The point defect O_P (site 3 of 3) in Al3NP2 in P-4m2 (1 out of 16) was studied in r²SCAN, where its unit-cell parameter a equals 3.598 angstrom, its c-axis lattice parameter equals 14.92 angstrom, its ⟨d⟩ from the doped site to its 4 NNs equals 2.065 angstrom and its per-atom volume change ΔV/V_0 equals -2.527 %. Within HSE06, InNi2O4 in I41/amd (remark: doubtful: the cell's symmetry or starting geometry may have kept it from a lower structure) is found to have a DOS near E_F (about ±0.4 eV) of 0.157 states/eV per atom, a spin polarization near E_F of 100 % and a maximum atom-resolved spin moment of 1.457 μB. Within SCAN+rVV10, AlTaTi(10-10) in P63/mmc (thickness t = 7.9 Å) is found to have an electron work function of 4.01 eV. Within HSE06, Ca2Cu2Ga(010) in C2/c (thickness t = 11.1 Å) (remark: doubtful: it includes the strain energy of another functional's geometry) is found to have a surface formation energy of 0.86 J/m2. Within GGA-PBEsol, Ba3H8Ni2Sr in Amm2 is found to have a CBM effective mass of 0.62 m_e. MgSe2Sr in R-3m was studied in GGA-PBEsol, where its theoretical maximum bandgap in the neighbourhood of the Fermi energy equals 2.174 eV and its theoretical ε(lowest unoccupied) − ε(highest occupied) equals 2.174 eV. The (100) facet of NiBi (nickel bismuthide) in Cmcm (thickness t = 3.7 Å) was studied in LDA, where its theoretical VBM–CBM gap equals 0.00 eV. Experiment gives bulk NiBi (B8_1, P63/mmc) a band gap of 0 eV (a metal, no gap). Within MEAM (force field), CoNi4(100) in C2/m (thickness t = 7.1 Å) is found to have a surface formation energy of 1.96 J/m2. CuRh3Ti2(10-10) in P-3m1 (thickness t = 7.4 Å) was studied in rev-vdW-DF2 (remark: doubtful: it includes the strain energy of another functional's geometry), where its surface formation energy equals 2.52 J/m2. Within r2SCAN+SOC, a neutral Mo vacancy (next to 3 N) in Ti2Mo6CN3 in C2 (36-atom cell, from the pure elements) (remark: doubtful: it includes the strain energy of another functional's geometry) is found to have a ΔE_f of 2.57 eV. Within GGA-PBEsol, the point defect Cd_Ga in Ga2GeO4 in Ama2 (1 out of 12) is found to have a theoretical maximum bandgap in the neighbourhood of the Fermi energy of 1.979 eV and a theoretical ε(lowest unoccupied) − ε(highest occupied) of 0.612 eV. Within PET-OMat-S (machine-learned potential), Al3Co8Si5 in P1 is found to have a bulk modulus of 194 GPa.